Co2TiLi (Fm-3m, cubic) by r2SCAN -> calculated band gap 0.00 eV
MgKP (P4/nmm, tetragonal) by evGW0 -> calculated band gap 2.93 eV